Computed values

Within hybrid DFT (HSE06), Pu(BH4)2 (R-3m) is found to have a computed least direct gap of 1.25 eV.

Within hybrid DFT (HSE06), Ba3Sb2Se7 (C2/c) is found to have a computed least direct gap of 2.01 eV, a computed band gap with spin-orbit coupling of 1.94 eV and a computed least direct gap with spin-orbit coupling of 1.95 eV.

Within r2SCAN+rVV10, alpha-PdCl2 (Pnnm) is found to have a computed least direct gap of 1.44 eV.

Ba2Co2AlF11 (P32) was studied in hybrid DFT (HSE06), where its computed least direct gap equals 4.98 eV.

Within hybrid DFT (HSE06), SnSb2O6 (P-31m) is found to have a computed least direct gap of 2.70 eV, a computed band gap with spin-orbit coupling of 2.26 eV and a computed least direct gap with spin-orbit coupling of 2.69 eV.

Rb2B2S5 (Pnma) was studied in hybrid DFT (HSE06), where its computed least direct gap equals 3.91 eV and its computed band gap with spin-orbit coupling equals 3.91 eV.

Within DFT (r2SCAN), AgTcF5 (C2/c) is found to have a computed least direct gap of 1.77 eV.

Within hybrid DFT (HSE06), AgTcCl5 (P-1) is found to have a computed least direct gap of 1.96 eV.